Computed values

* aqueous [GeCl(OH)(H2O)2], seesaw, singlet: B3LYP-D4/C-PCM with no outer waters bond length from Ge to Cl 2.332 Å, bond length from Ge to hydroxide 1.861 Å, shortest bond length from Ge to water 2.485 Å, longest bond length from Ge to water 2.494 Å